Simulation summary

rock-salt InP (space group Fm-3m, no. 225), uniaxial [111] strain of -1.5%
functional: M06-SX
calculated electronic band gap: 0.0 eV
experimental value: unstrained InP (F-43m): band gap = 1.3 eV (300 K)

Ga4BSb5 (space group Imm2, no. 44)
functional: PET-OMAD-S (machine-learned potential)
K0: 55 GPa

CaAlLaGa (space group F-43m, no. 216)
functional: PET-OMat-S (machine-learned potential)
volume: 26 A^3/atom

TiMo3B4 (space group Pmm2)
functional: r2SCAN
room-temperature resistivity: 18 μΩ cm

GaAsSSe3 (space group P1), on the lattice of GaPSSe3
functional: vdW-DF-cx
calculated Eg^dir: 0.912 eV

Pb3Bi2Se6 (space group R-3m, no. 166)
functional: GFN1-xTB (tight binding)
remark: without LO-TO splitting
highest phonon wavenumber at q = 0 (without LO–TO splitting): 212 cm^-1

InAl2GaSb4 (space group I-4, no. 82)
functional: r2SCAN
directional harmonic mean hole mass ⟨1/mh*⟩⁻¹: 0.136 m_0
highest Γ-point phonon frequency of the simulation cell: 320.7 cm^-1
enthalpy of mixing ΔH_mix from the I-42m end members InAl3Sb4 and InGa3Sb4: 2.709 meV per atom

Fr2SnCl4 (space group I4/mmm, no. 139)
functional: HSE06
lowest optical phonon frequency at Γ (imaginary shown as negative): -84.02 cm^-1

ScAlCO (space group P63mc, no. 186)
functional: r2SCAN
E_form: -2.0 eV atom⁻¹

CdHg3Te4 (space group I-42m, no. 121)
functional: r2SCAN
K0: 40 GPa

Cs2OsO2Cl4 (space group C2/m)
functional: r2SCANh
calculated electronic band gap: 3.0 eV

HfZrSe2Te2 (space group P2/m, no. 10)
functional: LAK
DOS within ~0.2 eV of EF: 0.111 states/eV per atom

CuAlSeS (space group Cm, no. 8)
functional: HSE06
volume: 20 A^3/atom

RuNi2Ge3 (space group P4/mmm, no. 123)
functional: MACE-MPA-0 (machine-learned potential)
E_form: -0.1 eV atom⁻¹

Ni4Ag (space group Immm, no. 71)
functional: r2SCAN
volume: 12 A^3/atom

MgZrN2 (space group R-3m, no. 166)
functional: M06-SX
calculated electronic band gap: 2.4 eV

In2GaAl2As5 (space group R3m, no. 160), in the unit cell of In2GaAl2P5
functional: HSE06
calculated electronic band gap: 1.5 eV

CaPdF6 (space group Fm-3m, no. 225), ε_biax = +3% in the (111) plane, all other strains zero
functional: r2SCAN
energy difference ΔE with respect to the unstrained lattice: 11.71 meV per atom
mean in-plane stress (negative in compression): 3.273 GPa

Ta2ZnC (space group R3m, no. 160)
functional: HSE06
DOS within ~0.2 eV of EF: 0.277 states/eV per atom
Fermi-surface average of vF: 3.912 10⁵ m/s

MgBiS2Br (space group C2/m, no. 12)
functional: HSE06
electron band mass: 0.41 m_0

YPt2Si2 (space group I4/mmm, no. 139)
functional: r2SCAN
volume: 17 A^3/atom

SrCaMgSe3 (space group C2/c, no. 15)
functional: PBEsol
volume: 25 A^3/atom

TiGeO4 (space group I-4m2, no. 119)
functional: r2SCAN
unit cell dimension a: 3.708 Å
c: 9.628 Å
volumetric mass density: 4.627 g/cc
nearest-neighbor distance averaged over all atoms: 1.897 Å
shortest bond length from Ti to its first coordination sphere: 1.925 Å
d_max from Ti to its first coordination shell: 2.010 Å

Ca6PdSb2Au3 (space group Immm, no. 71)
functional: MACE-MPA-0 (machine-learned potential)
volume: 26 A^3/atom